Within MACE-MPA-0 (machine-learned potential), Co2Cu (P-3m1) (+2% biaxial strain in the (0001) plane, other dimensions held) is found to have an energy relative to the unstrained structure of 11.60 meV per atom and an average in-plane normal stress (+ tensile, − compressive) of 7.742 GPa.
Ta2O5 (Pbam, orthorhombic) (-2% biaxial strain parallel to (001)) was studied in SevenNet-l3i5 (machine-learned potential), where its energy relative to the unstrained structure equals 1.096 meV per atom and its average in-plane normal stress (+ tensile, − compressive) equals -1.030 GPa.
Within MACE-MPA-0 (machine-learned potential), ordered Ge0.5Si2.5N4 (Pm, monoclinic) (-2.25% biaxial strain parallel to (100)) is found to have an energy relative to the unstrained structure of 15.95 meV per atom and an average in-plane normal stress (+ tensile, − compressive) of -10.73 GPa.
ordered Mg0.5Hg0.5S (R3m, rhombohedral) (+3% (0001) biaxial strain, out-of-plane dimension fixed) was studied in PET-MAD-S 1.6 (machine-learned potential), where its energy relative to the unstrained structure equals 16.96 meV per atom and its average in-plane normal stress (+ tensile, − compressive) equals 3.504 GPa.
wurtzite LiCl ([0001], [11-20] shear strain component = +3%) was studied in GGA-PBEsol, where its energy relative to the unstrained structure equals 0.466 meV per atom and its shear stress σs equals 0.245 GPa.
Within rigid-ion Morse (force field), Nd2NiO4 (I4/mmm) (+2% biaxial strain in the (110) plane) is found to have an energy relative to the unstrained structure of 8.888 meV per atom and an average in-plane normal stress (+ tensile, − compressive) of 4.866 GPa.
FeGa2Te4 (P-42m, tetragonal) (+1% biaxial strain parallel to (001)) was studied in MACE-MPA-0 (machine-learned potential), where its energy relative to the unstrained structure equals 0.868 meV per atom and its average in-plane normal stress (+ tensile, − compressive) equals 0.431 GPa.
ordered In0.75Ga0.25Se (P3m1, trigonal) (+1% (0001) biaxial strain, out-of-plane dimension fixed) was studied in rev-vdW-DF2, where its energy relative to the unstrained structure equals 1.392 meV per atom and its average in-plane normal stress (+ tensile, − compressive) equals 0.800 GPa.
Within MACE-MPA-0 (machine-learned potential), Fe2PtNi2 (Cm, monoclinic) (-1.5% biaxial strain parallel to (001)) is found to have an energy relative to the unstrained structure of 3.762 meV per atom and an average in-plane normal stress (+ tensile, − compressive) of -3.365 GPa.
Within PET-OMAD-S+D3(BJ) (machine-learned potential), NaLiTaVO6 (R3, rhombohedral) (-1.2% biaxial strain parallel to (11-20)) is found to have an energy relative to the unstrained structure of 2.170 meV per atom and an average in-plane normal stress (+ tensile, − compressive) of -2.866 GPa.
ZrSi2O6 (C222) (+3.6% biaxial strain in the (001) plane, other dimensions held) was studied in SevenNet-0+D3(BJ) (machine-learned potential), where its energy relative to the unstrained structure equals 29.83 meV per atom and its average in-plane normal stress (+ tensile, − compressive) equals 7.330 GPa.
Within PET-OMat-S (machine-learned potential), CuGaSSe (Cc) (+0.75% biaxial strain in the (001) plane) is found to have an energy relative to the unstrained structure of 0.632 meV per atom and an average in-plane normal stress (+ tensile, − compressive) of 0.625 GPa.